Computed values

rhombohedral Ca₃Ag₈In [R3m]
functional: r2SCAN meta-GGA
Ag 4d PDOS per atom integrated over occupied states: 9.9
silver 4d band centre (filled states only, Fermi level at zero): -4.99 eV
In 5s PDOS per atom integrated over occupied states: 1.6
indium 5s band centre (filled states only, Fermi level at zero): -5.18 eV
In 5p PDOS per atom integrated over occupied states: 3.0
indium 5p band centre (filled states only, Fermi level at zero): -2.08 eV

C4H20MnN4O18V6 [P-1]
functional: r2SCAN+U+rVV10
V 3d PDOS per atom integrated over occupied states: 2.9
vanadium 3d band centre (filled states only, valence band top at zero): -4.13 eV
C 2p PDOS per atom integrated over occupied states: 2.9
carbon 2p band centre (filled states only, valence band top at zero): -5.79 eV
O 2p PDOS per atom integrated over occupied states: 4.8
oxygen 2p band centre (filled states only, valence band top at zero): -3.20 eV

hexagonal Sr₂AgAuSb₂ [P6̄m2]
functional: r2SCAN+rVV10
Sb 5p PDOS per atom integrated over occupied states: 4.5
antimony 5p band centre (filled states only, Fermi level at zero): -2.91 eV

triclinic TlHS₄ [P1̄]
functional: r2SCAN+rVV10
Tl 6s PDOS per atom integrated over occupied states: 2.0
thallium 6s band centre (filled states only, valence band top at zero): -4.10 eV
Tl 6p PDOS per atom integrated over occupied states: 0.9
H 1s PDOS per atom integrated over occupied states: 0.6
hydrogen 1s band centre (filled states only, valence band top at zero): -6.07 eV
S 3p PDOS per atom integrated over occupied states: 4.2

hexagonal SnTeSe₃ [P6₃mc]
functional: r2SCAN+rVV10
Se 4p PDOS per atom integrated over occupied states: 4.4
selenium 4p band centre (filled states only, Fermi level at zero): -3.22 eV

orthorhombic Y₁₀NiSb₅ [Pmc2₁]
functional: r2SCAN+rVV10
Y 4d PDOS per atom integrated over occupied states: 2.1
yttrium 4d band centre (filled states only, Fermi level at zero): -1.94 eV
Ni 3d PDOS per atom integrated over occupied states: 8.8
nickel 3d band centre (filled states only, Fermi level at zero): -2.19 eV
Sb 5s PDOS per atom integrated over occupied states: 1.5
antimony 5s band centre (filled states only, Fermi level at zero): -9.92 eV

triclinic BaGa₂(P₂O₇)₂ [P1̄]
functional: r2SCAN meta-GGA
P 3p PDOS per atom integrated over occupied states: 1.1
phosphorus 3p band centre (filled states only, valence band top at zero): -5.21 eV
O 2p PDOS per atom integrated over occupied states: 5.0
oxygen 2p band centre (filled states only, valence band top at zero): -2.71 eV

orthorhombic La₂Zn₂Ge₃ [Cmcm]
functional: r2SCAN meta-GGA
La 5d PDOS per atom integrated over occupied states: 2.3
lanthanum 5d band centre (filled states only, Fermi level at zero): -2.62 eV
La 4f PDOS per atom integrated over occupied states: 0.2
lanthanum 4f band centre (filled states only, Fermi level at zero): -1.68 eV
Zn 3d PDOS per atom integrated over occupied states: 9.9
zinc 3d band centre (filled states only, Fermi level at zero): -7.96 eV

trigonal V₄Zn₂CN [P3̄m1]
functional: r2SCAN meta-GGA
V 3d PDOS per atom integrated over occupied states: 3.9
vanadium 3d band centre (filled states only, Fermi level at zero): -2.46 eV
Zn 3d PDOS per atom integrated over occupied states: 9.9
zinc 3d band centre (filled states only, Fermi level at zero): -7.11 eV
C 2p PDOS per atom integrated over occupied states: 3.3
carbon 2p band centre (filled states only, Fermi level at zero): -4.64 eV

trigonal La₂YAs₃ [P3̄m1]
functional: r2SCAN+rVV10
As 4p PDOS per atom integrated over occupied states: 4.0
arsenic 4p band centre (filled states only, Fermi level at zero): -1.78 eV

tetragonal K₄Ge₉O₂₀ [I4₁/a]
functional: r2SCAN meta-GGA
O 2p PDOS per atom integrated over occupied states: 5.0
oxygen 2p band centre (filled states only, valence band top at zero): -2.06 eV

Sr3Pt2Au2Ge4 [Immm]
functional: r2SCAN meta-GGA
Ge 4p PDOS per atom integrated over occupied states: 3.3
germanium 4p band centre (filled states only, Fermi level at zero): -3.17 eV

monoclinic La₂TaMoN₅ [P2₁]
functional: r2SCAN meta-GGA
Mo 4d PDOS per atom integrated over occupied states: 4.1
molybdenum 4d band centre (filled states only, Fermi level at zero): -4.27 eV
N 2p PDOS per atom integrated over occupied states: 4.0
nitrogen 2p band centre (filled states only, Fermi level at zero): -4.11 eV

tetragonal Zr₂PtGa₈ [P4/mmm]
functional: r2SCAN meta-GGA
Zr 4d PDOS per atom integrated over occupied states: 3.3
zirconium 4d band centre (filled states only, Fermi level at zero): -2.99 eV
Pt 5d PDOS per atom integrated over occupied states: 8.9
platinum 5d band centre (filled states only, Fermi level at zero): -4.97 eV
Ga 4s PDOS per atom integrated over occupied states: 1.1
gallium 4s band centre (filled states only, Fermi level at zero): -7.05 eV

orthorhombic KAs [P2₁2₁2₁]
functional: r2SCAN+rVV10
K 3p PDOS per atom integrated over occupied states: 6.0
potassium 3p band centre (filled states only, valence band top at zero): -14.78 eV
As 4s PDOS per atom integrated over occupied states: 1.7
arsenic 4s band centre (filled states only, valence band top at zero): -10.24 eV
As 4p PDOS per atom integrated over occupied states: 3.9
arsenic 4p band centre (filled states only, valence band top at zero): -2.22 eV

monoclinic ordered Ba₀.₅Sr₀.₅LaSe₂ [P2/m]
functional: r2SCAN+rVV10
Ba 5p PDOS per atom integrated over occupied states: 6.0
barium 5p band centre (filled states only, Fermi level at zero): -14.20 eV
La 5d PDOS per atom integrated over occupied states: 2.1
La 4f PDOS per atom integrated over occupied states: 0.2
lanthanum 4f band centre (filled states only, Fermi level at zero): -2.80 eV
Se 4p PDOS per atom integrated over occupied states: 4.9

monoclinic La₂Ru₂GaSn [Cm]
functional: r2SCAN meta-GGA
La 5d PDOS per atom integrated over occupied states: 2.2
lanthanum 5d band centre (filled states only, Fermi level at zero): -2.21 eV
La 4f PDOS per atom integrated over occupied states: 0.3
lanthanum 4f band centre (filled states only, Fermi level at zero): -1.35 eV
Ru 4d PDOS per atom integrated over occupied states: 7.4
ruthenium 4d band centre (filled states only, Fermi level at zero): -1.93 eV

orthorhombic La₂FeSbO₇ [Imma]
functional: r2SCAN+U
La 5d PDOS per atom integrated over occupied states: 1.1
lanthanum 5d band centre (filled states only, valence band top at zero): -3.04 eV
La 4f PDOS per atom integrated over occupied states: 0.2
lanthanum 4f band centre (filled states only, valence band top at zero): -2.14 eV
Fe 3d PDOS per atom integrated over occupied states: 5.6
iron 3d band centre (filled states only, valence band top at zero): -5.66 eV

rhombohedral CsTlB₂I₈ [R3̄]
functional: r2SCAN+rVV10
Cs 5p PDOS per atom integrated over occupied states: 6.0
cesium 5p band centre (filled states only, valence band top at zero): -7.34 eV
Tl 6s PDOS per atom integrated over occupied states: 2.0
thallium 6s band centre (filled states only, valence band top at zero): -4.03 eV
Tl 6p PDOS per atom integrated over occupied states: 0.9
B 2p PDOS per atom integrated over occupied states: 2.3

orthorhombic BiSc₆Se₄ [Cmcm]
functional: r2SCAN meta-GGA
Se 4p PDOS per atom integrated over occupied states: 4.7
selenium 4p band centre (filled states only, Fermi level at zero): -5.15 eV

monoclinic CsZnSbSe₃ [P2₁/m]
functional: r2SCAN+rVV10
Sb 5p PDOS per atom integrated over occupied states: 2.4
Se 4p PDOS per atom integrated over occupied states: 4.9
selenium 4p band centre (filled states only, valence band top at zero): -2.17 eV

tetragonal Ho₂RhIn₈ [P4/mmm]
functional: r2SCAN meta-GGA
In 5p PDOS per atom integrated over occupied states: 2.0
indium 5p band centre (filled states only, Fermi level at zero): -3.37 eV

orthorhombic GdOs₂CP [Cmcm]
functional: r2SCAN meta-GGA
Gd 5d PDOS per atom integrated over occupied states: 2.2
Gd 4f PDOS per atom integrated over occupied states: 7.1
gadolinium 4f band centre (filled states only, Fermi level at zero): -5.21 eV
Os 5d PDOS per atom integrated over occupied states: 6.7
osmium 5d band centre (filled states only, Fermi level at zero): -3.60 eV
C 2p PDOS per atom integrated over occupied states: 3.1

La2Pt3ZnSi4 [P-4m2]
functional: r2SCAN meta-GGA
Zn 3d PDOS per atom integrated over occupied states: 9.9
zinc 3d band centre (filled states only, Fermi level at zero): -7.64 eV
Si 3p PDOS per atom integrated over occupied states: 3.0
silicon 3p band centre (filled states only, Fermi level at zero): -3.69 eV